crystal, symmetry, case, method, result
WMoSe4, -, isolated sheet, LDA, length of lattice vector a 3.244 Å; length of lattice vector b 5.619 Å; average distance from each atom to its closest neighbor 2.501 Å; vertical height h between the lowest and highest atoms 3.317 Å
wurtzite MgO, "P6_3mc, No. 186", -, SCAN, hole effective mass mh* harmonically averaged over directions 1.080 m0